Computed values

a-Al2O3 with a surface OH coverage of 7.2 per nm², reaction C3H9Si* + H2 → C3H10Si + H* at a full inhibitor layer of chlorotrimethylsilane (bound by SiMe3Cl + H* → SiC3H9* + HCl; 2.7 per nm²), 1.11 nm² cell, gas at 10 Pa / transition-state theory on rev-vdW-DF2//r²SCAN+rVV10 (remark: r2SCAN+rVV10 missed its lab check on layers' densities and losses; one patch of a glass that a learned potential made; the slab has a lower form; with estimated vibrations) / log10(r_net / s⁻¹) per site at 150 °C, competing reactions neglected: -25.1 / log10(r_net / s⁻¹) per site at 250 °C, competing reactions neglected: -19.8 / log10(r_net / s⁻¹) per site at 350 °C, competing reactions neglected: -16.2 / log10(r_net / s⁻¹) per site at 450 °C, competing reactions neglected: -13.7
C49 hafnium disilicide / RPBE + Boltzmann transport (remark: the same calculation in r2SCAN missed its lab check) / a-axis phonon-limited resistivity at 295 K: 15.4 μΩ-cm / ρ_ph along the b axis at 295 K: 40.4 μΩ-cm / phonon-limited electrical resistivity along c at 295 K: 13.1 μΩ-cm / average electrical resistivity over crystal directions at 295 K, phonon scattering only: 18.1 μΩ-cm
zinc-blende SiGe (F-43m), Pt on Si's site, an ordered alloy, in its lowest form at each charge / DFT-HSE06 (remark: the same atoms are lower as another defect; the spin is unsure; not checked against measurements) / V_rel (q = 0): 0.6 Å³ / (dE_f/dε_∥)_min over orientations, (001) biaxial strain, tension positive, q = 0: -80 meV/% / (dE_f/dε_∥)_max over orientations, (001) biaxial strain, tension positive, q = 0: 148 meV/% / minimum ∂E_form/∂ε over orientations, uniaxial tension along [110] with lateral relaxation, charge state 0: -39 meV/% / strain derivative of the defect formation energy for uniaxial stress along [110] (tensile strain positive), charge state 0, maximum over defect orientations: 71 meV/%
monoclinic Au2BaSb2 (P2_1/m, no. 11), r2SCAN structure, axes b < a < c / PBEsol + Boltzmann transport with a constant mean free path (remark: the same calculation in r2SCAN missed its lab check; without dispersion, so weakly bound layers or chains may lie too far apart; so anisotropic that a polycrystal's value can lie far from the mean) / 1/(e·abs(mean R_H)) at 295 K: 2.53 ×10²² cm⁻³ / Hall-effect mobility at 295 K per nm of carrier mean free path: 1.05 cm²/Vs
the gas-phase ion-pair formation e⁻ + PtBr2(CO)2 → PtBr2(CO)⁻ + CO⁺ + e⁻ / B2GP-PLYP-D3(BJ)//ωB97X-D3(BJ) (remark: not checked against measurements) / thermochemical threshold at 0 K: 12.64 eV
interstitial O in amorphous In-Ga-Zn oxide (In:Ga:Zn = 1:3:6), at a site where it rests at charge 0 as a peroxide ion, with O bonded to Zn at 1.97 Å, In at 2.19 Å, and O bonded to Ga at 1.86 Å, Zn at 2.13 Å, Zn at 2.23 Å / HSE06 (relaxed in HSE06) (remark: a learned potential made the glass; not checked against measurements, and a related check on crystals missed; one site in one model; a lower form of another sort isn't counted) / (0/−1) charge transition level below the CBM: 0.77 eV / (−1/−2) charge transition level below the CBM: 1.76 eV / (0/−1) charge transition level above the VBM: 1.95 eV / (−1/−2) charge transition level above the VBM: 0.96 eV
surface reaction H2* + Br* → HBr* + H* on the Si-terminated tetragonal WSi2(112) surface / harmonic transition-state theory on RPBE//rev-vdW-DF2 / common logarithm of the rate constant of the forward reaction in s⁻¹ per site, at 200 °C and unit coverages: -2.3 / common logarithm of the rate constant of the forward reaction in s⁻¹ per site, at 300 °C and unit coverages: -0.4 / common logarithm of the rate constant of the forward reaction in s⁻¹ per site, at 400 °C and unit coverages: 1.0 / log10 of the backward rate constant in site⁻¹ s⁻¹ at 300 °C and unit coverages: 9.4
reaction Mo((CH3)3CN)2(N(CH3)2)2(g) + 24 N2O(g) → Mo(s) + 12 CO2(g) + 15 H2(g) + 26 N2(g) / r²SCAN+rVV10//rev-vdW-DF2 (remark: this method missed its lab check, putting depositions too far uphill) / reaction energy without zero-point or thermal corrections: -49.66 eV / reaction Gibbs energy at 200 °C with all gaseous species at partial pressures of 1 bar: -71.77 eV / reaction Gibbs energy at 300 °C with all gaseous species at partial pressures of 1 bar: -75.53 eV / reaction Gibbs energy at 400 °C with all gaseous species at partial pressures of 1 bar: -79.37 eV
AbA/CaC/AbA-stacked 3-layer H-MoTe2, sites lettered from the bottom, anions in capitals / DFT (LDA) (remark: not checked against measurements) / vertical distance between the adjacent surface atomic planes of layers 1 and 2, counted from the bottom: 3.339 Å / vertical distance between the adjacent surface atomic planes of layers 2 and 3, counted from the bottom: 3.339 Å
Cl-terminated Ge(111) (one Cl per surface Ge atom), recoil ejection of Cl from the surface, kick along the outward normal to the Cl atom, which has 1 Cl-Ge bond to the surface and is outermost, 1.25 nm² cell at 0 K, one trajectory after a recoil of 3.943 eV / r²SCAN molecular dynamics / chlorine height increase Δh at 13.38 fs: 0.58 Å / chlorine height increase Δh at 25.88 fs: 1.02 Å / chlorine height increase Δh at 45.57 fs: 1.55 Å / chlorine height increase Δh at 71.47 fs: 2.05 Å / chlorine height increase Δh at 102.73 fs: 2.54 Å
reaction C2H5(a) → CH3CH(a) + H(a) on RhSi(011) in the MnP structure with Si termination (axes b < a < c) / harmonic transition-state theory on RPBE//rev-vdW-DF2 / log10 of the forward rate constant in s⁻¹ at 200 °C: -0.7 / log10 of the forward rate constant in s⁻¹ at 300 °C: 1.6 / log10 of the forward rate constant in s⁻¹ at 400 °C: 3.2 / log10 of the backward rate constant in site⁻¹ s⁻¹ at 300 °C and unit coverages: 8.9
Pca2_1 HfO2 (100) slab in vacuum (6 cation layers), polar axis c, 1×2 cell, bare, doped with 1 La for Hf and 1 interstitial H per 51 Å² cell, dopants in the second cation layer / PBEsol on r²SCAN+rVV10 geometries (remark: not checked against measurements; includes a lasting rearrangement of the host; includes a move of the H to the surface) / solution energy E_sol referenced to h-La2O3, H2O and m-HfO2: 0.131 eV per La / vacuum-level step change ΔΔE_vac (doped minus undoped, dopant side minus opposite side): -0.82 eV